Simulation summary

Task: estimate the r²SCAN result for Y2CdP2Br2 in R3m ((0001) biaxial strain, ε = -1.5%).
Answer: computed energy gap 0.70 eV